Task: estimate the r2SCAN result for cubic AsPdSe (space group P2_13).
Answer: width of the hyperbolic energy window 0.00 eV, chroma C* 3, CIELAB lightness 72, a* (redness/greenness) 1, b* (yellowness/blueness) -3 and minimum plasma energy over polarizations 3.56 eV

Task: estimate the PBE result for cubic MgPtV (space group F-43m).
Answer: calculated energy band gap 0.00 eV

Task: estimate the r²SCAN, for one domain at 0 K result for Li2TiO3 (space group Cmc21).
Answer: abs(d33) 15.5 pC/N

Q: What does r²SCAN+rVV10 give for double perovskite barium indium tantalate?
A: The crystal density is 7.80 g cm⁻³, the decomposition energy ΔEd (compound minus competing phases) is -78 meV/atom and the atomization energy per atom is 6.31 eV/atom.